DFT results

crystal & case & theory & longitudinal speed of sound in a polycrystal [km/s] & transverse speed of sound in a polycrystal [km/s] & elastic Debye temperature [K] \\
\hline
NiAs-type chromium monosulfide & using the NbS cell parameters & r²SCAN & 4.909 & 3.000 & 394.9 \\